Calculated properties

[r2SCAN] CrTa6C3S6 [C2/m]: highest spin moment in any atom-centred sphere = 3.05 μB